Simulation summary

LuZrPSe (R3m) was studied in SCAN+rVV10, where its density of electronic states g(E) within roughly 0.2 eV on either side of the Fermi level equals 0.271 states/eV per atom and its average band velocity magnitude at EF equals 3.476 10⁵ m/s.

Pt2Al3 (P-3m1) was studied in WC, where its density of electronic states g(E) within roughly 0.2 eV on either side of the Fermi level equals 0.174 states/eV per atom.

Within HISS, L12 VPd3 (+2.25% strain applied along the [111] axis) (remark: not the ground state) is found to have a density of electronic states g(E) within roughly 0.2 eV on either side of the Fermi level of 0.553 states/eV per atom, an electron spin polarization in an energy window around EF of 21.59 % and a highest spin moment of any atom of 2.608 μB.

Within revTPSS, Sc2IrCu (Fm-3m) ((110) in-plane biaxial strain of +0.8%) is found to have a density of electronic states g(E) within roughly 0.2 eV on either side of the Fermi level of 0.601 states/eV per atom and an average band velocity magnitude at EF of 4.841 10⁵ m/s.

Within HSE06 hybrid DFT, ScAuGe (P6_3mc) (ε = +1% along [11-20], all other strain components zero) is found to have a density of electronic states g(E) within roughly 0.2 eV on either side of the Fermi level of 0.206 states/eV per atom, an E(ε) − E(0) of 1.168 meV/atom and a uniaxial stress (tension positive) of 2.010 GPa.

MgCo3Al2 (P4/mmm) was studied in HISS, where its density of electronic states g(E) within roughly 0.2 eV on either side of the Fermi level equals 0.193 states/eV per atom.

Within optB86b-vdW, SrCaIr2Fe2Ge4 (C222) is found to have a density of electronic states g(E) within roughly 0.2 eV on either side of the Fermi level of 0.850 states/eV per atom, an electron spin polarization in an energy window around EF of -61.56 % and a highest spin moment of any atom of 1.359 μB.

LaZr3 (P4/mmm) was studied in HSE06 hybrid DFT, where its density of electronic states g(E) within roughly 0.2 eV on either side of the Fermi level equals 0.946 states/eV per atom and its average band velocity magnitude at EF equals 3.239 10⁵ m/s.